Within r²SCAN+rVV10, the reaction I* + H* → HI(g) (recombinative desorption) at the two atoms of one dimer (Ge-I and Ge-H) on otherwise Cl-passivated Si(001)-(2 × 1) surface (simulation box cross-sectional area: 2.36 nm2) (remark: not checked against measurements) is found to have a reaction energy to the separated products of 2.38 eV, a reaction energy to the adsorbed products, before desorption of 1.62 eV and a desorption energy E_des of the gaseous product of 0.76 eV.
Within LAK on r²SCAN geometries, an O atom (bonded to 1 In and 3 Zn; 2.62 Å from the defect) (the lower in coupling of 2 such) at an O vacancy with one H 2.7 Å away (charge -1; as H on metal; the missing O was bonded to 4 Zn; the metals nearest to the vacant site are Zn at 1.6 Å, Zn at 1.7 Å, Zn at 1.7 Å, Zn at 2.8 Å and Zn at 3.1 Å) in amorphous indium zinc oxide with an atomic In:Zn ratio of 1:5 (remark: such values missed their lab check; a learned potential made the glass; metals trap two of the electrons, and in HSE06 such forms are almost never as stable as charge +1) is found to have a ¹⁷O quadrupole coupling constant (C_Q) of 0.98 MHz.
The V(O)–V(O) center in alpha-quartz silicon(IV) oxide (P3₂21, No. 154) (spin-polarized, total moment 1 μB at charge state +1 and 0 μB at charge state 0, not the lowest-energy structure but a metastable one at charge state +1) was studied in DD-r²SCAN (remark: one charge is never the lowest (negative U); such values missed their lab check), where its Franck–Condon energy EFC in final charge state +1, from the ground-state geometry of initial charge state 0 equals 1.99 eV, its Huang-Rhys parameter for charge state +1, from the relaxed geometry of charge state 0 equals 43, its effective phonon energy ħΩ in charge state +1, along the +1/0 configuration coordinate equals 41 meV, its Franck–Condon energy EFC in final charge state 0, from the ground-state geometry of initial charge state +1 equals 2.43 eV, its Huang-Rhys parameter for charge state 0, from the relaxed geometry of charge state +1 equals 38 and its effective phonon energy ħΩ in charge state 0, along the +1/0 configuration coordinate equals 59 meV.
Within LAK ΔSCF on r²SCAN geometries, a Ga atom (neighbours O at 1.82, 1.83, 1.84 and 1.98 Å; nearest metal Ga at 3.11 Å; 2.52 Å from the defect) at interstitial H (charge +1; as a hydroxyl; nearest metals Zn at 2.4 Å, Ga at 2.5 Å, In at 2.6 Å, In at 2.8 Å and In at 2.9 Å) in amorphous In-Ga-Zn oxide (In:Ga:Zn = 4:1:1) (remark: not checked against measurements; a learned potential made the glass; without the cell's charged background, about 0.2 eV higher per unit of positive charge) is found to have a Ga 2p chemical shift in binding energy, referenced to the average of all Ga sites in the defect-free film of 0.62 eV.